Computed values

Cd6Se4TeS [C222] by PBEsol (remark: doubtful: it relaxed to a cell whose proportions differ from the given one's by over 8%) -> calculated E_g 0.50 eV
VNi [P4/mmm], (110) surface, 10.6 Å film by LDA -> calculated E_g 0.00 eV
Nb5Cr4Fe intermetallic [P4/mmm], (101) facet, film thickness 6.0 Å by PBEsol -> calculated E_g 0.00 eV
CdHgAs4 (cadmium mercury arsenide) [F222] by r²SCAN+D4 -> calculated E_g 0.00 eV